First-principles data

We ran rev-vdW-DF2 on r²SCAN+rVV10 geometries on one He atom in a-SiCN:H (21 at.% H, Si46N32C26H28) (most stable site in a single supercell, center 2.52 Å from the nearest unperturbed host atom, shortest guest–host distance d(He–H) = 2.52 Å) (remark: not checked against measurements; the glass is a bond-switching model) and found that its solution energy (from the free gas, negative if bound) is -0.03 eV.

When an O atom (bonded to 1 In and 2 Ga; 3.80 Å from the defect) at interstitial H (charge -1; as a hydroxyl; nearest metals Zn at 2.1 Å, Zn at 2.3 Å, Ga at 2.3 Å, In at 2.7 Å and In at 3.0 Å) in amorphous In-Ga-Zn oxide (In:Ga:Zn = 2:1:1) is calculated with LAK on r²SCAN geometries (remark: such values missed their lab check; a learned potential made the glass; it may ionize in a larger cell; metals trap two of the electrons, and in HSE06 such forms are almost never as stable as charge +1), the quadrupole coupling C_Q of ¹⁷O is 5.48 MHz.

When the loss of one H atom from adsorbed CH3N(CH2)NH2 to the Cu(111) surface, leaving CH2N(CH2)NH2* and H* is calculated with rev-vdW-DF2, the C-H distance in the transition state (breaking bond) is 1.79 Å, the magnitude of the transition state's imaginary frequency (rigid slab) is 681 cm-1, the net Bader charge on the adsorbate in the transition state is -0.04 e and the zero-point correction to the forward barrier is -0.22 eV.

We ran r²SCAN with HSE06 band edges + a polaron self-interaction correction on a barium atom occupying a hafnium lattice site (BaHf) in monoclinic hafnium(IV) oxide (#14) (dopant-favourable growth limit, (Δμ_Ba, Δμ_Hf) = (-5.74, -9.21) eV with respect to the elements) (remark: not converged with the cell's size; not checked against measurements) and found that its formation energy with Fermi level at valence band top (charge -1) is 7.07 eV.

When the band of the Si-H stretch of SiH bonded to three Si (2 modes per cell) at the reacting site after the step SbH3(g) → SbH2* + H* (at two bonded surface atoms (bare Si and bare Si)) on otherwise H-terminated Si(110) (simulation cell of 1.3 nm²) is calculated with r²SCAN+rVV10 (remark: the product may have lower forms), the harmonic wavenumber of the band's lowest mode is 2140 cm-1 and the harmonic wavenumber of the band's highest mode is 2148 cm-1.

When the gas-phase reaction Ir(EtCp)(cod) + HF → IrF(cod) + EtCpH (cod: 1,5-cyclooctadiene) is calculated with transition-state theory on CCSD(T)//PBE0-D3(BJ) (remark: not checked against measurements; the saddle lies below the separated products; the barrier from the reactants' complex may be much higher), the log10 of the rate per molecule in s⁻¹ under 100 Pa of the co-reactant (200 °C) is -11.6, the log10 of the rate per molecule in s⁻¹ under 100 Pa of the co-reactant (300 °C) is -8.0 and the log10 of the rate per molecule in s⁻¹ under 100 Pa of the co-reactant (400 °C) is -6.4.

We ran rev-vdW-DF2 on an adatom of F on free-standing monolayer SnO (remark: not checked against measurements) and found that its formation energy when neutral (from F2 gas) is -2.14 eV.

When an O atom (bonded to 3 In; 2.87 Å from the defect) at an O vacancy (charge 0; the missing O was bonded to 1 In and 2 Zn; nearest metals Zn at 1.7 Å, Zn at 1.7 Å, In at 2.5 Å, Ga at 3.6 Å and Zn at 3.6 Å) in amorphous InGaZnO4 (cooled at 270 K/ps) is calculated with HSE06 on r²SCAN geometries (remark: such values missed their lab check; a learned potential made the glass), the quadrupole coupling C_Q of ¹⁷O is 5.61 MHz.

When a shorted capacitor of polar (Pca21) Hf0.5Zr0.5O2 (001) between Mo(110) electrodes (8 cation planes thick, ordered alloy, bcc Mo strained to fit the film, abrupt single-domain model, polarization counted from cubic fluorite, with 1/6 O removed for each outermost cation at its top interface, polarized toward the top interface, planes counted from the interface that the polarization points away from) is calculated with r²SCAN+rVV10 (remark: not checked against measurements), the mean cation Bader charge in cation plane 1 is 2.45 e, the mean cation Bader charge in cation plane 2 is 2.67 e, the mean cation Bader charge in cation plane 3 is 2.67 e, the mean cation Bader charge in cation plane 4 is 2.67 e, the mean cation Bader charge in cation plane 5 is 2.67 e and the mean cation Bader charge in cation plane 6 is 2.67 e.

When gaseous OsH3⁻ (triplet, anion of: osmium trihydride) is calculated with r²SCAN-D4//ωB97X-D3(BJ) (remark: a ground state's spin is unsure), the electronic energy of the singlet relative to the triplet is -0.03 eV and the electronic energy of the quintet relative to the triplet is 0.31 eV.

We ran PBEsol on HSE06 geometries on hydrogen in an interstitial position (H_{i}) in alpha-quartz germanium(IV) oxide (charge 0, spin 1/2, about C1 symmetry, nucleus: Ge with 3 O at 1.78 to 1.82 Å, with the most spin) (remark: this charge is never the stable one; the isotropic part lacks core polarization) and found that its isotropic ⁷³Ge hyperfine coupling a is -667 MHz and its axial ⁷³Ge hyperfine coupling b (A∥ = a + 2b) is -12.2 MHz.

When a vacancy (VGe) in diamond-cubic germanium (at the measured lattice, charge -2, spin 1, about C3v symmetry, nucleus: Ge with 4 Ge at 2.45 to 2.47 Å, 4.27 Å from the atom with the most spin, mean of 6 alike) is calculated with r²SCAN on HSE06 geometries (remark: the ground state is unsure; probably depends on the cell's size; sensitive to the k-mesh), the net spin on the atom (in its Voronoi cell) is 0.035 electrons.

We ran r2SCAN on Ir (iridium) (#225) ([111] tensile test under a steady hydrostatic tensile preload of 2 GPa, otherwise free to deform, stress and strain zeroed after preloading) and found that its transverse strain (along [1-10], at 1% tensile strain) is -0.2 %, its transverse strain (along [1-10], at 2.5% tensile strain) is -0.5 % and its transverse strain (along [1-10], at 5% tensile strain) is -0.9 %.

We ran B2GP-PLYP-D3(BJ)//ωB97X-D3(BJ) on the gas-phase ion-pair formation e⁻ + Co(acac)2 → Co(acac)⁺ + acac⁻ + e⁻ (acac: acetylacetonato) (remark: not checked against measurements) and found that its thermochemical threshold energy at 0 K is 8.48 eV.

When tetragonal (P42/nmc) HfO2 with Ba on 3.12% of the cation sites and compensating vacancies on 1.56% of the O sites (clamped to the polar phase's (111) plane at -2% biaxial strain, in its own lowest orientation, one quasi-random Hf31BaO63 cell) is calculated with r²SCAN+rVV10 (remark: the tetragonal cell is distorted, and is tetragonal only on average), the mean Bader charge of Ba is 1.54 e, the mean Bader charge of Hf is 2.73 e and the mean Bader charge of O is -1.37 e.

We ran ωB97M-V/SMD//B3LYP-D4 on the third intermediate in the aqueous cleavage of the Si-N bond of Si(NH2)F2-NH2 (a cluster model of silicon nitride) by acid hydrolysis with H3O⁺ (3 further explicit waters, etchant at 1 mol/L, associative path; at this point: adduct) and found that its Si-N Wiberg bond order (bond to the leaving group) is 0.72, its intrinsic atomic orbital charge on the central Si is 1.94 e, its intrinsic atomic orbital charge on the leaving N is -0.99 e and its Si-O Wiberg bond order (new bond) is 0.70.

We ran PBE0-D3(BJ)//ωB97X-D3(BJ) on the gas-phase dissociative electron attachment e⁻ + ReO2Br → ReOBr⁻ + O (remark: not checked against measurements) and found that its thermochemical threshold energy at 0 K is 4.63 eV.

We ran ωB97M-V//PBE0-D3(BJ) on the gas-phase reaction [InCl2(OtBu)]2 → 2 InCl2(OtBu) (remark: not checked against measurements) and found that its dissociation enthalpy at 298 K is 264.9 kJ/mol, its Gibbs energy of reaction at 298 K and 1 bar is 201 kJ/mol, its Gibbs energy of reaction at 500 K and 1 bar is 155 kJ/mol and its Gibbs energy of reaction at 700 K and 1 bar is 109 kJ/mol.

When an excess Mo atom in a SiC:H dielectric with 42% H (total charge 0, sample mean over the set of cells) is calculated with r2SCAN (remark: the glass is a bond-switching model; a saddle is unconfirmed), the net spin moment (at the transition state of migration) is 0 μB, the distance from Mo to its nearest atom (at the transition state of migration) is 1.82 Å and the strain energy of the glass (at the transition state of migration) is 5.27 eV.

We ran LAK on r²SCAN geometries on an O atom (bonded to 2 In and 2 Zn; 2.76 Å from the defect) at an O vacancy holding one H (charge +1; as H on metal; the missing O was bonded to 2 In and 1 Ga; nearest metals Ga at 1.7 Å, In at 2.2 Å, In at 2.3 Å, Zn at 2.7 Å and Zn at 3.5 Å) in In-Ga-Zn oxide (amorphous, 4:2:3 metal atomic ratio) (remark: such values missed their lab check; a learned potential made the glass) and found that its quadrupole coupling C_Q of ¹⁷O is 2.00 MHz.

When CH2C(C)CH2 on Ru(0001) is calculated with optB88-vdW//rev-vdW-DF2 (remark: the same calculation in rev-vdW-DF2 missed its lab check), the formation energy (against CH4(g) and H2(g)) is 3.30 eV.

We ran PBE0-D3(BJ)//ωB97X-D3(BJ) on the gas-phase dissociation TaCl3(NEtMe) → TaCl2(NEtMe) + Cl (remark: not checked against measurements; a ground state's spin is unsure) and found that its bond dissociation energy at 0 K is 4.71 eV.

We ran PBEsol + Landauer transport on the F impurity in a Σ13 [-111](431) symmetric tilt boundary of BCC Mo (interstitial occupancy, solute areal density of 3.95×10¹⁴ cm⁻²) (remark: the same calculation in r2SCAN missed its lab check on pure metals' clean boundaries; may not be converged) and found that its specific resistance added to the clean boundary's is 0.277 fΩ m², its specific resistance is 1.05 fΩ m², its mean electron reflection probability is 56.2 % and its Landauer conductance per area is 0.5362 ×10¹⁵ S/m².

We ran r2SCAN on polar orthorhombic (Pca21) Hf0.5Zr0.5O2 with Gd on 6.25% of the cation sites, Ce on 3.12% of the cation sites and compensating vacancies on 1.56% of the O sites (stress-free, one quasi-random Zr15Hf14Gd2CeO63 cell, uniform polarization reversal with the polar and spacer layers swapping roles) (remark: not checked against measurements) and found that its switching barrier is 44.1 meV per formula unit, its energy of the reversed state relative to the start, with the dopants left in place is 21.3 meV per formula unit and its spontaneous polarization (half the charge switched along c) is 43.9 μC/cm².

We ran optB88-vdW//rev-vdW-DF2 on the dissociation of adsorbed ZnCl into adsorbed Zn and Cl on Rh(111) (remark: the same calculation in rev-vdW-DF2 missed its lab check) and found that its activation barrier from the adsorbed reactant is 0.20 eV.

We ran rev-vdW-DF2 on SiH4(ads) → SiH3(ads) + H(ads) on TiSi2(111) (C54 phase, Si termination, Cl precoverage 7.3 nm⁻²) (A = 1.36 nm²) (remark: this method missed its lab check on clean surfaces' barriers; the surface itself rearranges; the layer rearranges into a lower form than its reference; the layer has a lower arrangement that the search missed; counts from the reactant's rearranged layer; the top may be too high, as its layer is in a higher form than the reactant's; may include a further rebuilding of the surface) and found that its activation barrier from the adsorbed reactant is 0.57 eV.

When an ordered monolayer of the phosphonic acid C6H7O3P (R-PO(OH)2 → RPO3H* + ½ H2, R = phenyl) on bare Au(111) surface (3.92 molecules per square nanometre, with 2 in the computational cell) is calculated with BEEF-vdW on rev-vdW-DF2 geometries (remark: this kind of calculation missed its lab check; such changes were mostly too negative; without the herringbone reconstruction), the change in work function on coating is -0.94 eV.

When an O atom (bonded to 3 Ga; 3.84 Å from the defect) at interstitial H (charge -1; as a hydroxyl; nearest metals In at 2.6 Å, In at 2.8 Å, Ga at 2.9 Å, Ga at 3.0 Å and Ga at 3.4 Å) in amorphous In-Ga oxide (In:Ga = 1:2) is calculated with LAK on r²SCAN geometries (remark: such values missed their lab check; a learned potential made the glass; metals trap two of the electrons, and in HSE06 such forms are almost never as stable as charge +1), the quadrupole coupling C_Q of ¹⁷O is 5.30 MHz.

We ran r²SCAN+rVV10 on the 8-formula-unit perovskite SrTiO3 cell containing 2 Gd in place of Sr and 1 vacant Sr site (lowest arrangement found, stress-free, space group Pmm2, pseudocubic axes a ≤ b ≤ c) (remark: not checked against measurements; the cell is polar, so this may be a frozen ferroelectric's response; omits the quantum motion that keeps real SrTiO3 non-polar; includes local shifts around the defects) and found that its ionic polarization from formal charges is 37.1 μC/cm².

We ran transition-state theory on rev-vdW-DF2//r²SCAN+rVV10 on bis(cyclopentadienyl)ruthenium adsorbed on a full inhibitor layer of (dimethylamino)trimethylsilane (bound by SiMe3(NMe2) + H* → SiC3H9* + C2H7N; 2.8 per nm²) on a-SiO2 slab with 4.1 surface OH per nm² (A = 1.45 nm², P = 10 Pa) (remark: not checked against measurements; one patch of a glass that a learned potential made; the slab has a lower form; with estimated vibrations) and found that its log10 of the equilibrium fractional coverage by the intact molecule, ignoring reactions (250 °C) is -8.9.

We ran rev-vdW-DF2 on the reaction NH3* → NH2* + H* on Co/Si-terminated CoSi2(110) and found that its N-H distance in the transition state (breaking bond) is 1.35 Å, its magnitude of the transition state's imaginary frequency (rigid slab) is 1204 cm-1, its net Bader charge on the adsorbate in the transition state is -0.38 e and its zero-point correction to the forward barrier is -0.19 eV.

We ran r²SCAN on r²SCAN+rVV10 geometries on Sr substituting for Hf at the 180° domain wall on (010) in ferroelectric orthorhombic (Pca2_1) HfO2 (defect of charge -2 at (0, 0, 0) in paraelectric parent coordinates, one per 53 Å² of Pbca-like wall, tetragonal pattern inverted, polar layers unshifted) (remark: not checked against measurements; uncorrected for its images' field, which can attract the wall) and found that its binding energy to the wall (positive if they attract) is 0.108 eV and its size of its energy difference between the two domains is 0.000 eV.